Simulation summary

Calculations on tungsten on the indium site with added hydrogen near the interface of a-HfO2 on a-In3GaZn2O8 (3.0 Å into the amorphous In3GaZn2O8 from interface 1) with HSE06 (remark: one site in one model; one charge is only metastable; the glass itself may hold the carrier; the passivant doesn't stay bonded at the defect; this method missed its lab check) yield a (+4/+3) charge transition level above the a-In3GaZn2O8 VBM of 2.27 eV, a (+3/+2) charge transition level above the a-In3GaZn2O8 VBM of 2.64 eV and a (+3/+1) charge transition level above the a-In3GaZn2O8 VBM of 2.46 eV.
With TASK, we obtain for H_i near the a-Al2O3/a-In3GaZn2O8 interface (3.2 Å into the amorphous Al2O3 from interface 1, bonded to 1 O at charge +1, bonded to 2 Al + 1 Zn at charge -1) (remark: one site in one model; one charge is only metastable; its depth differs with its charge; the same calculation in HSE06 missed its lab check) a (+1/-1) charge transition level above the a-In3GaZn2O8 VBM of 3.07 eV.